Calculated properties

bare Si(100)-p(2×2) surface with asymmetric dimers, one impact of a neutral 50 eV Kr atom, normal incidence, impact line 1.79 Å from a top Si atom and 0.84 Å from another Si atom 1.4 Å below the top, slab at 0 K, at peak force on the projectile | RPBE on r2SCAN geometries (remark: not checked against measurements; one trajectory, not a mean) | system potential energy measured from that of the unperturbed target and the free projectile: 13.17 eV
amorphous In-Zn oxide (In:Zn = 1:1), O atom (neighbours Zn at 1.95 Å (which has 2 O), Zn at 1.98 Å (4 O), In at 2.10 Å (4 O), In at 2.39 Å (6 O); 3.16 Å from the defect) at an O vacancy holding one H (charge 0; as H on metal; the missing O was bonded to 1 In and 2 Zn; nearest metals Zn at 1.8 Å, Zn at 1.9 Å, In at 2.7 Å, Zn at 3.2 Å and Zn at 3.7 Å) | HSE06 on r2SCAN geometries (remark: a learned potential made the glass; this form is never the stable one in HSE06) | spin-up minus spin-down s-electron count in the atomic PAW sphere: 0.005 electrons | p spin population ρ<sub>p</sub> inside the atom's PAW sphere: 0.046 electrons
monoclinic HfO<sub>2</sub> (space group P2<sub>1</sub>/c, #14), Mg<sub>i</sub>, 1E20 defects/cm3, charge +2 each, free-carrier scattering off, lattice constants a < b < c | r2SCAN + T-matrix and Boltzmann transport (remark: this method missed its lab check on dopants that give free carriers; the defect's scattering is probably a little low; the host's anharmonic force constants fit less well than usual) | a-axis phonon thermal conductivity at room temperature: 10.9 W/(m K) | lattice contribution to the thermal conductivity along [010] at room temperature: 11.8 W/(m K) | lattice thermal conductivity perpendicular to the ab plane at room temperature: 9.31 W/(m K)
rutile SnO<sub>2</sub>, Ir<sub>Sn</sub>, charge +2, spin 1/2, about D2h symmetry, nucleus: O with 3 Sn at 2.05 to 2.08 Å, 3.8 Å from the atom with the most spin, mean of 4 alike | DD-PBE0 on HSE06 geometries | ¹⁷O Fermi contact term: -2.74 MHz | ¹⁷O anisotropic hfi parameter (A∥ − a)/2: -1.22 MHz | nuclear quadrupole coupling constant of ¹⁷O: 6.71 MHz | Voronoi spin population of the atom: 0.006 electrons
Ti atom inserted into amorphous HfO<sub>2</sub>, average of the lowest-energy sites of the cells | DD-PBE0 on r2SCAN geometries (remark: not checked against measurements; a learned potential made the glass; an electronic state is unsure) | (3+/2+) defect level above the top of the valence band: 4.14 eV
gaseous NiF(dmamp), name: (1-dimethylamino-2-methyl-2-propoxo)fluoronickel | G0W0@ωB97X-D3(BJ)//ωB97X-D3(BJ) (remark: not checked against measurements) | IE of occupied level 37, numbered from the top with degenerate levels merged: 17.2 eV | IE of occupied level 38, numbered from the top with degenerate levels merged: 18.4 eV | IE of occupied level 39, numbered from the top with degenerate levels merged: 18.5 eV | IE of occupied level 40, numbered from the top with degenerate levels merged: 20.7 eV | IE of occupied level 41, numbered from the top with degenerate levels merged: 22.5 eV | IE of occupied level 42, numbered from the top with degenerate levels merged: 23.2 eV
wurtzite GaN (space group P6<sub>3</sub>mc, #186), (Fe<sub>Ga</sub>–Ca<sub>Ga</sub>) defect complex, defect charge 0, total spin 2, approximate point group Cs | HSE | net spin magnetization summed over all Ca sites: -0.01 electrons | net spin magnetization summed over all Fe sites: 3.69 electrons | net spin magnetization summed over all Ga sites: 0.12 electrons | net spin magnetization summed over all N sites: 0.19 electrons
amorphous In2O3, O atom (bonded to 4 In; 3.55 Å from the defect) at an O vacancy holding two H (charge +2; as one H on metal and a hydroxyl; the missing O was bonded to 4 In; nearest metals In at 2.0 Å, In at 2.3 Å, In at 2.4 Å, In at 2.9 Å and In at 4.0 Å) | r²SCAN (remark: such values missed their lab check; a learned potential made the glass) | electric quadrupole coupling constant C_Q of the O-17 nucleus: -2.65 MHz | electric field gradient asymmetry parameter: 0.41